Computed values

1. silver bismuth scandium selenide Ag$_2$BiScSe$_4$ (Amm2): vdW-DF-cx atomic volume 26.8 Å³/atom
2. calcium hydride fluoride (CaHF) (F-43m): DFT-PBEsol atomic volume 13.1 Å³/atom